DFT results

Q: What does r2SCAN on HSE06 geometries give for the complex formed by interstitial oxygen and carbon replacing silicon in beta-silicon nitride (charge -1, spin 1/2, about C1 symmetry, nucleus: N with 3 Si at 1.72 to 1.76 Å, 2.92 Å from the atom with the most spin) (remark: this charge is never the stable one)?
A: The e²Qq/h (¹⁴N) is -1.78 MHz and the N↑ − N↓ in the atom's Voronoi cell is 0.053 electrons.